| crystal | space group | functional | theoretical energy band gap [eV] |
|---|---|---|---|
| Th4N4BrCl3 | I4mm | ωB97X | 8.45 |